Within PBEsol, the (10$\bar{1}$0) surface of Zn$_6$Se$_5$Te [No. 157] (film thickness 12.1 Å) is found to have an electron affinity of 3.8 eV. The (1 0 0) surface of CaB$_2$C$_2$ [No. 140] (film thickness 8.0 Å) was studied in GAM, where its surface energy equals 1.9 J/m². Within PET-OMat-S (machine-learned potential), the (10$\bar{1}$0) surface of Ga$_2$Cu$_3$Mg [No. 194] (film thickness 10.8 Å) is found to have a surface energy of 1.2 J/m². YSc7 [Fm-3m] was studied in HISS, where its density of states within about 0.4 eV of the Fermi level equals 1.352 states/eV per atom. The (0 1 0) surface of MoZrN$_2$ [No. 62] (film thickness 7.6 Å) was studied in r²SCAN, where its work function equals 3.8 eV. Within PBEsol, a (101)-oriented film of Sr$_6$Sb$_3$O$_2$ (slab thickness of about 15 Å, surface indexed in the ordered cell) is found to have a work function of 3.1 eV. Within OFR2, a neutral Sb interstitial in ScSb [P63/mmc] (32-atom cell, Sb-rich) (remark: doubtful: it includes the strain energy of another functional's geometry) is found to have a defect formation energy of 2.3 eV. Within HSE06, Sn substituting for Si in BaAu3Si [P21/m] (1 in 6) is found to have a substitution energy of 0.1 eV.